DFT results

barium tantalum oxide Ba2TaO4 in #139, neutral vacant barium site (Va_Ba), 35-atom supercell, referenced to the pure elements; r2SCAN meta-GGA (remark: doubtful: it includes the strain energy of another functional's geometry); defect formation energy 0.53 eV
scandium niobium oxide Sc6NbO12 in #148, neutral vacant scandium site (Va_Sc), 38-atom supercell, referenced to the pure elements; HSE06 hybrid DFT (remark: doubtful: it includes the strain energy of another functional's geometry); defect formation energy 11.51 eV
Mn-Fe-Pt-Ni compound Mn2FePt2Ni7 in #65, neutral iron on the platinum site (Fe_Pt), 24-atom supercell, referenced to the pure elements; HSE06 hybrid DFT (remark: doubtful: it includes the strain energy of another functional's geometry); defect formation energy 0.87 eV
ordered Ga0.25Al0.75As in #160, neutral vacant aluminum site (Va_Al) (site 3 of 6), 48-atom supercell, referenced to the pure elements; DFT (PBEsol); defect formation energy 3.94 eV
MoWO6 in P4mm, neutral F interstitial, 32-atom cell, from the pure elements; r2SCAN meta-GGA; defect formation energy 0.39 eV
sodium lithium antimonide NaLi2Sb in #225, neutral vacant antimony site (Va_Sb), 32-atom supercell, referenced to the pure elements; MS0 (remark: doubtful: the cell isn't fully relaxed); defect formation energy 3.94 eV
Rh-Cu compound Rh3Cu5 in #166, neutral vacant rhodium site (Va_Rh), 32-atom cell, Rh-rich growth conditions; vdW-DF-C09 (remark: doubtful: it includes the strain energy of another functional's geometry); defect formation energy 1.56 eV
Sn4HfS3Se7 in #156, neutral hydrogen interstitial (H_i), 45-atom supercell, referenced to the pure elements; optB88-vdW (remark: doubtful: it includes the strain energy of another functional's geometry); defect formation energy 0.74 eV
IrCoNi4Al6 in I4mm, neutral Co-on-Ni antisite (site 1 of 4), 24-atom cell, from the pure elements; DFT (PBEsol); defect formation energy 0.15 eV
scandium gallium aluminum nitride Sc3GaAl4N8 in #8, neutral scandium self-interstitial (Sc_i), 32-atom supercell, referenced to the pure elements; r2SCAN meta-GGA; defect formation energy 5.17 eV
Mg2Cd2SeTe3 in Pmm2, neutral Cd vacancy (next to 2 Se and 2 Te), 32-atom cell, from the pure elements; r2SCAN meta-GGA; defect formation energy 3.00 eV
Ti2WTa2C5 in R3m, neutral Ti-on-W antisite, 40-atom cell, from the pure elements; r2SCAN+rVV10+SOC (remark: doubtful: it includes the strain energy of another functional's geometry); defect formation energy -3.00 eV
SnSi10C in #6, neutral silicon on the tin site (Si_Sn), 72-atom supercell, referenced to the pure elements; DFT-LDA (remark: doubtful: it includes the strain energy of another functional's geometry); defect formation energy -0.39 eV
lanthanum hafnium oxide La2Hf3O9 in #197, neutral vacant hafnium site (Va_Hf), 28-atom supercell, referenced to the pure elements; r2SCAN+rVV10; defect formation energy 15.63 eV
calcium platinum aluminum silicide Ca2Pt4Al3Si in #115, neutral vacant calcium site (Va_Ca), 30-atom supercell, referenced to the pure elements; DFT (PBEsol); defect formation energy 3.36 eV
niobium nickel silicide NbNi2Si2 in #139, neutral niobium on the silicon site (Nb_Si), 25-atom supercell, referenced to the pure elements; PET-OMat-S (machine-learned potential); defect formation energy 3.68 eV
V-Mo compound V2Mo7 in #164, neutral vacant vanadium site (Va_V), 36-atom cell, Mo-rich growth conditions; r2SCAN+rVV10+SOC (remark: doubtful: it includes the strain energy of another functional's geometry); defect formation energy 3.67 eV
calcium lanthanum tin nitride CaLa2SnN in #123, neutral vacant tin site (Va_Sn), 30-atom supercell, referenced to the pure elements; DFT (PBEsol); defect formation energy 4.03 eV
Ta2Hf2C3N in #47, neutral vacant hafnium site (Va_Hf) (next to 6 C), 32-atom supercell, referenced to the pure elements; PET-OMat-S (machine-learned potential); defect formation energy 5.42 eV
CrFe4Rh in F-43m, neutral Rh-on-Cr antisite, 24-atom cell, from the pure elements; r2SCAN meta-GGA (remark: doubtful); defect formation energy -1.37 eV
Ba-Zr-Ir compound BaZrIr in #129, neutral vacant barium site (Va_Ba), 24-atom supercell, referenced to the pure elements; HSE06 hybrid DFT (remark: doubtful: it includes the strain energy of another functional's geometry); defect formation energy 1.39 eV
Hf-Pd-Zn compound HfPd6Zn5 in #65, neutral zinc on the palladium site (Zn_Pd) (next to 2 Hf, 4 Pd and 6 Zn), 36-atom supercell, referenced to the pure elements; PET-MAD-S 1.6 (machine-learned potential); defect formation energy 1.43 eV
Mo4S7Te in Cm, neutral S vacancy (site 6 of 7), 24-atom cell, from the pure elements; r2SCAN+D3(BJ); defect formation energy 3.20 eV
Sr2Pt3NiAl4 in P-4m2, neutral Al-on-Sr antisite, 30-atom cell, from the pure elements; DFT-LDA (remark: doubtful: it includes the strain energy of another functional's geometry); defect formation energy 2.57 eV
Ba-Pt-Ga compound BaPtGa3 in #107, neutral gallium on the platinum site (Ga_Pt), 25-atom supercell, referenced to the pure elements; r2SCAN meta-GGA; defect formation energy 0.96 eV
ordered Ge0.0625Si0.9375 in #25, neutral vacant silicon site (Va_Si) (site 4 of 11), 32-atom cell, Si-rich growth conditions; PET-OMat-S (machine-learned potential); defect formation energy 3.34 eV
vanadium chromium iron silicide VCrFeSi in #216, neutral silicon on the chromium site (Si_Cr), 32-atom supercell, referenced to the pure elements; DFT (PBEsol); defect formation energy 0.53 eV
Ge2Bi2S2Te3 in #160, neutral vacant tellurium site (Va_Te) (next to 6 Bi), 36-atom supercell, referenced to the pure elements; r2SCAN meta-GGA (remark: doubtful: it includes the strain energy of another functional's geometry); defect formation energy 1.63 eV
Hg3Cd5Se6Te2 in #1, neutral vacant selenium site (Va_Se) (site 1 of 6), 32-atom supercell, referenced to the pure elements; HSE06 hybrid DFT (remark: doubtful: it includes the strain energy of another functional's geometry); defect formation energy 1.98 eV
TaNbSn in I4mm, neutral Nb vacancy, 27-atom cell, from the pure elements; SevenNet-l3i5 (machine-learned potential); defect formation energy 1.23 eV
La5Y3S8 in R-3m, neutral La vacancy (site 1 of 3), 32-atom cell, from the pure elements; HSE06 hybrid DFT (remark: doubtful: it includes the strain energy of another functional's geometry); defect formation energy 2.25 eV
Mg-Ta-Ru compound MgTaRu2 in #225, neutral magnesium on the ruthenium site (Mg_Ru), 32-atom supercell, referenced to the pure elements; DFT (PBEsol); defect formation energy 1.02 eV